DFT results

trigonal Sc3C2 (No. 164) (P = 10 GPa) was studied in WC, where its density of states within about 0.2 eV of the Fermi level equals 0.372 states/eV per atom.